WAl4 (P1), neutral W-on-Al antisite (site 6 of 7), 30-atom cell | DFT (LDA) | electronic DOS in a window of about ±0.4 eV centered on the Fermi energy: 0.321 states/eV per atom
PtPd2NiSi4 (Pm), Au substituting for Pd (next to 2 Pd, 2 Pt and 6 Si), 12.5% Au | PW91 | electronic DOS in a window of about ±0.4 eV centered on the Fermi energy: 0.296 states/eV per atom
CoNi3Si8 (R-3m) | DFT (PBE) | electronic DOS in a window of about ±0.4 eV centered on the Fermi energy: 0.228 states/eV per atom
NiCdAl4 (C2/m) | DFT (PBEsol) | electronic DOS in a window of about ±0.4 eV centered on the Fermi energy: 0.324 states/eV per atom